{"formula": "CmPd3", "case": "(111) film, about 7 Å thick, with Pb for the outermost Cm", "xc": "HSE06", "theoretical energy band gap [eV]": 0.00}
{"formula": "Cs3K2AuBi2", "sg": "C2/m", "xc": "PBEsol0", "theoretical energy band gap [eV]": 1.49}